Computed values

[DFT-PBEsol] BaCa (Pm-3m): lattice parameter a = 4.627 Å, crystal density = 2.974 g/cm^3, nearest-neighbor distance averaged over all atoms = 4.007 Å, minimum atomic pair distance r_min = 4.007 Å
[DFT-PBEsol] hafnium zirconium tin oxide Hf₂ZrSnO₈ (#1): compression modulus = 211 GPa
[vdW-DF-C09] lead tin iodide Pb₂SnI₆ (#156), bismuth atom occupying a lead lattice site (site 2 of 2), 1-in-8 replacement (remark: doubtful: the moment doesn't fit the electron count, so bands are partly filled on this k-mesh): total spin magnetic moment of the cell = 0.600 μB, highest spin magnetic moment among all atomic sites = 0.296 μB
[DFT-PBEsol] Ta3C2P (R32): ΔE_f = -0.3 eV per atom
[r2SCAN+rVV10] magnesium cadmium sulfide Mg₄CdS₅ (#119), (100) surface plane, thickness t = 8.1 Å (remark: doubtful: it includes the strain energy of another functional's geometry): surface energy γ = 0.7 J m⁻²
[vdW-DF-cx] sodium yttrium scandium sulfide NaY₂ScS₄ (#12) (remark: doubtful: it includes the strain energy of another functional's geometry): ΔE_f = -2.2 eV per atom
[DFT-r2SCAN] TaWCN (#25), neutral nitrogen antisite on the carbon site, relative to the pure elements, supercell of 32 atoms (remark: doubtful: it includes the strain energy of another functional's geometry): defect formation enthalpy ΔH_f = -0.9 eV
[HSE06@PBE] Sb₄Se₃Te₃ (#6), 2D slab, 1 monolayer: calculated E_gap = 1.2 eV [expt.: bulk Sb2Se1.5Te1.5 (alloy): optical gap 0.09 eV (optical properties)]